First-principles data

crystal & functional & remark & adatom hop rate per path along the easy diffusion direction at 25 °C [s⁻¹] & adatom hop rate per path along the easy diffusion direction at 100 °C [s⁻¹] & adatom hop rate per path along the easy diffusion direction at 250 °C [s⁻¹] & adatom hop rate per path along the easy diffusion direction at 400 °C [s⁻¹] \\
\hline
one Au adatom on strained W(110) (ε$_{xx}$ = ε$_{yy}$ = +1.5%) & transition-state theory on PBEsol with r²SCAN+rVV10's prefactor & not checked against measurements & 3.4e+07 & 2.7e+08 & 2.8e+09 & 1e+10 \\